NTi in Fm-3m, no. 225, open step along [11-2] on the N-terminated (111) surface, unreconstructed single-layer step, from vicinal (243) with terrace width 8.9 Å, most stable edge termination in PBEsol at midpoint chemical potentials, its lowest-coordinated atom being 3-fold coordinated N, deficient by 1 N per period relative to the bulk and terraces by PBEsol => lowering of the step energy by relaxation (per period) -2402 meV, number of missing neighbours per period (within 2.53 Å, beyond the terraces') 0.00, step period 5.16 Å, step height 2.43 Å
α-Al2O3 in R-3c, interstitial Ta, charge 0, spin 1/2, about C1 symmetry, nucleus: O with 3 Al at 1.81 to 1.93 Å and 1 Ta at 2.18 Å, 2.18 Å from the atom with the most spin by r2SCAN on HSE06 geometries => net spin on the atom (in its Voronoi cell) 0.052 electrons
Cl abstraction from adsorbed Al(CH3CH(CH2)CH3)3Cl, yielding Al(CH3CH(CH2)CH3)3* + Cl*, on the Al/Cu-terminated (001) face of η2-CuAl (axes b < c < a) by harmonic transition-state theory on rev-vdW-DF2 (remark: this method missed its lab check on barriers; a pose with a barely broken bond is lower) => log10 of the backward rate constant in s⁻¹ (300 °C, per site at unit coverages) 6.3
alpha-quartz SiO2 in P3221, Ge on Si's site next to S on O's site, charge +1, spin 1/2, about C1 symmetry, nucleus: O with 2 Si at 1.58 to 1.63 Å, 3.0 Å from the atom with the most spin by HSE06 => principal ¹⁷O hyperfine value (smallest in size) 3.06 MHz, principal ¹⁷O hyperfine value (middle in size) 3.21 MHz, principal ¹⁷O hyperfine value (largest in size) -13.8 MHz, core-polarization part of the isotropic ¹⁷O hyperfine coupling 4.51 MHz
slab of Si(110) whose top-layer atoms are each capped with one H, etch step Cl2(g) → Cl (held as an anion, near the surface but with no covalent bond to it) + Cl (on the site's neighbour Si), with the surface's Si-Si parted, and Si-H formed (the first reaction of Cl2 near the Si-Si chain bond of (*Si)(*SiH)2SiH), in-plane cell area of 1.25 nm² by transition-state theory on RPBE//r2SCAN+rVV10 (remark: r2SCAN+rVV10 missed its lab check on barriers; a lower path may exist; another bond may react more easily; the path was followed in a higher electronic state) => log10 of the rate of crossing the barrier in s⁻¹ (from the gas at 1 Torr, per free site, 25 °C) -10.6, log10 of the rate of crossing the barrier in s⁻¹ (from the gas at 1 Torr, per free site, 250 °C) -4.5, log10 of the rate of crossing the barrier in s⁻¹ (from the gas at 1 Torr, per free site, 600 °C) -1.2
CCHCHCO on the (111) surface of platinum by rev-vdW-DF2 (remark: this method missed its lab check) => formation energy (against CH4(g), H2O(g) and H2(g)) 4.71 eV
short-circuited RuAl(110)/Hf0.5Zr0.5O2(001)/RuAl(110) capacitor with a ferroelectric Pca2_1 film, 8 ML (cation planes), ordered, CsCl-type RuAl strained in-plane to the film, sharp interfaces, single domain, cubic-fluorite reference for P, 1/2 extra F per terminal cation at the top interface, P away from the top interface by PBEsol on r2SCAN+rVV10 geometries (remark: not checked against measurements) => shift of the top interface's electron barrier from the stoichiometric interface's -0.06 eV
CH3* on Cl-precovered Rh(211), 5.6 Cl nm⁻², A = 1.07 nm² by r2SCAN+rVV10//rev-vdW-DF2 (remark: the same calculation in rev-vdW-DF2 missed its lab check on clean surfaces; the slab's lower magnetic state isn't used) => adsorption energy (negative if bound) -1.83 eV, change in adsorption energy from the clean surface (positive if weaker) 0.57 eV
H-terminated Si0.5Ge0.5(100)-(2×1) with one H per dimer atom, etch step (*Ge)(*Si)(*SiH)GeH + H2O(g) → (*Si)(*SiH)GeH(OH) + *GeH (H2O breaking the Ge-Ge back bond), reacting Ge with initial Ge–H 1.54 Å, Ge–Si 2.40 and 2.46 Å and Ge–Ge 2.44 Å, 2.44 Å bond cleaved, 1.22 nm² supercell by transition-state theory on RPBE//r2SCAN+rVV10 (remark: r2SCAN+rVV10 missed its lab check on barriers; one random arrangement of the alloy) => log10 of the rate of crossing the barrier in s⁻¹ (from the gas at 1 Torr, per free site, 25 °C) -28.4, log10 of the rate of crossing the barrier in s⁻¹ (from the gas at 1 Torr, per free site, 250 °C) -15.2, log10 of the rate of crossing the barrier in s⁻¹ (from the gas at 1 Torr, per free site, 600 °C) -8.1
fluorinated hexagonal (wurtzite) ZnO(10-10) with a surface F density of 11.9 nm⁻², surface Zn atom (bonded to O and 2 F, and to O of the adsorbate; 0.3 Å below the adsorbate-free surface's top heavy atom) beside intact adsorbed acetylacetone (enol), coverage 0.75 × 10¹⁴ cm⁻² by HSE06 ΔSCF on r2SCAN+rVV10 geometries (remark: its lab check passed, but had no case like this; the surface is metastable, as it has a lower form; at best metastable, as a reacted form is lower; a bond of the surface opens) => core-level Zn 2p3/2 binding-energy shift (relative to the substrate's own line) 0.60 eV
zircon-type HfO4Si, B_Si-N_O, charge -1, spin 1/2, about Cs symmetry, nucleus: Hf with 7 O at 2.12 to 2.30 Å and 1 N at 2.18 Å, 2.18 Å from the atom with the most spin by DD-PBE0 on HSE06 geometries (remark: the isotropic part lacks core polarization) => isotropic ¹⁷⁷Hf hyperfine coupling a -26.1 MHz, axial ¹⁷⁷Hf hyperfine coupling b (A∥ = a + 2b) 1.34 MHz
the transition state of the gas-phase ligand exchange WF6 + Ga(CH3)3 → W(CH3)F5 + Ga(CH3)2F, singlet path by ωB97X-V => W-F distance (breaking bond) 1.93 Å, W-F Mayer bond order (breaking bond) 0.78, Ga-C distance (breaking bond) 2.05 Å, Ga-C Mayer bond order (breaking bond) 0.75, W-C distance (forming bond) 2.88 Å, W-C Mayer bond order (forming bond) 0.34